Simulation summary

r2SCAN gives the (2-1-11) surface plane of Al6Fe10B (space group P-31m, No. 162) a surface energy σ of 2.04 J m-2.
r2SCAN predicts that the (118) surface plane of Fe2ZnCu6Pb3S12 (space group I-4, No. 82) has a surface energy σ of 0.37 J m-2.
r2SCAN gives the (0001) surface plane of V4SrBaN8 (space group P-31m, No. 162) a surface energy σ of 0.95 J m-2.
r2SCAN gives the (100) surface plane of Pt8Si2B (space group C2/m, No. 12) a surface energy σ of 1.65 J m-2.